First-principles data

Compound & System & Theory & Remark & Result \\
\hline
initially bare amorphous HfO2, after replacing 5.0 O per nm² by 2 Br each & reaction O(surface) + Br2(g) → 2 Br(surface) + 1/2 O2(g), 1.20 nm² cell & rev-vdW-DF2//r2SCAN+rVV10 & not checked against measurements; a rebuilt layer, which a real surface needn't reach; one patch of a glass that a learned potential made & average ΔE of reaction over the coverage range from zero to the present coverage 0.40 eV \\
N adsorbed on clean Al(110), coverage 13.3 nm⁻² & reaction NH3(g) → N(surface) + 3/2 H2(g), 0.90 nm² cell & r2SCAN+rVV10 & this method missed its lab check; a rebuilt layer, which a real surface needn't reach & average ΔE of reaction over the coverage range from zero to the present coverage -1.35 eV \\
N adsorbed on clean Cu(110), coverage 8.4 nm⁻² & reaction N(g) → N(surface), 0.72 nm² cell & rev-vdW-DF2//r2SCAN+rVV10 & r2SCAN+rVV10 missed its lab check; a rebuilt layer, which a real surface needn't reach & average ΔE of reaction over the coverage range from zero to the present coverage -4.56 eV \\
β-Si3N4(0001) with 6.0 NH2 and 6.0 NH per nm², after replacing 0.7 NH2 per nm² by Br & reaction NH2(surface) + HBr(g) → Br(surface) + NH3(g), 1.50 nm² cell & RPBE//r2SCAN+rVV10 & not checked against measurements & average ΔE of reaction over the coverage range from zero to the present coverage -0.41 eV \\
initially bare W(110), after adsorbing 21.2 F per nm² & reaction F(g) → F(surface), 0.85 nm² cell & r2SCAN+rVV10 & this method missed its lab check; a rebuilt layer, which a real surface needn't reach & average ΔE of reaction over the coverage range from zero to the present coverage -4.75 eV \\
Si(100)-(2×1), with one H on each dimer atom, after replacing 6.8 H per nm² by Cl & reaction H(surface) + HCl(g) → Cl(surface) + H2(g), 1.18 nm² cell & RPBE//r2SCAN+rVV10 & r2SCAN+rVV10 missed its lab check on metals & average ΔE of reaction over the coverage range from zero to the present coverage -0.57 eV; avg. reaction energy, initial coverage 5.1 nm⁻², final coverage as stated -0.50 eV \\
H adsorbed on clean Ir(100), coverage 6.8 nm⁻² & reaction 1/2 H2(g) → H(surface), 1.18 nm² cell & r2SCAN+rVV10 & this method missed its lab check & average ΔE of reaction over the coverage range from zero to the present coverage -0.80 eV; avg. reaction energy, initial coverage 3.4 nm⁻², final coverage as stated -0.78 eV \\
Ru(0001), with a quarter layer of O in hcp hollows (2×2), after adsorbing 4.0 F per nm² & reaction HF(g) → F(surface) + 1/2 H2(g), 1.01 nm² cell & rev-vdW-DF2//r2SCAN+rVV10 & r2SCAN+rVV10 missed its lab check & average ΔE of reaction over the coverage range from zero to the present coverage -0.26 eV \\
fluorinated α-Al2O3(0001), with 15.3 bridging F per nm², after replacing 1.5 O per nm² by 2 F each & reaction O(surface) + 2 HF(g) → 2 F(surface) + H2O(g), 1.37 nm² cell & rev-vdW-DF2//r2SCAN+rVV10 & not checked against measurements; a rebuilt layer, which a real surface needn't reach & average ΔE of reaction over the coverage range from zero to the present coverage -0.12 eV; avg. reaction energy, initial coverage 0.7 nm⁻², final coverage as stated -0.08 eV \\
initially bare Si0.5Ge0.5(100), with buckled dimers (p(2×2)), after adsorbing 9.8 F per nm² & reaction 1/2 F2(g) → F(surface), 1.23 nm² cell & RPBE//r2SCAN+rVV10 & r2SCAN+rVV10 missed its lab check on metals; a rebuilt layer, which a real surface needn't reach; one random arrangement of the alloy & average ΔE of reaction over the coverage range from zero to the present coverage -4.05 eV; avg. reaction energy, initial coverage 8.2 nm⁻², final coverage as stated -4.06 eV \\
rearranged form of amorphous SiO2 with OH, after replacing 1.4 OH per nm² by Cl & reaction OH(surface) + 1/2 Cl2(g) → Cl(surface) + 1/2 O2(g) + 1/2 H2(g), 1.45 nm² cell & HSE06//r2SCAN+rVV10 & not checked against measurements; one patch of a glass that a learned potential made & average ΔE of reaction over the coverage range from zero to the present coverage 1.82 eV \\
F adsorbed on clean AlN(10-10), coverage 2.2 nm⁻² & reaction F(g) → F(surface), 0.93 nm² cell & RPBE//r2SCAN+rVV10 & not checked against measurements & average ΔE of reaction over the coverage range from zero to the present coverage -4.50 eV \\